Computed values

| Compound | Symmetry | Theory | Remark | Enthalpy of formation [eV atom⁻¹] |
|---|---|---|---|---|
| Y2PbTe4 | C2/m | BEEF-vdW | doubtful: it includes the strain energy of another functional's geometry | -1.1 |
| TaMn4Cr | Amm2 | GGA-PBEsol | - | 0.0 |
| niobium ditelluride | P-6m2 | LDA | doubtful: it includes the strain energy of another functional's geometry | -0.5 |
| CsTiTe2 | C2/c | r²SCAN | - | -1.1 |
| Ti3NbS8 | P-3m1 | HSE06+D3(BJ) | doubtful: it includes the strain energy of another functional's geometry | -1.5 |
| CaMnAsH | P4/nmm | HSE06 | doubtful: it includes the strain energy of another functional's geometry | -0.5 |
| V5Ru6Zn | Cmmm | PET-MAD-S 1.6 (machine-learned potential) | - | -0.4 |
| V3Mn | Fm-3m | BLYP | doubtful: it includes the strain energy of another functional's geometry | -0.1 |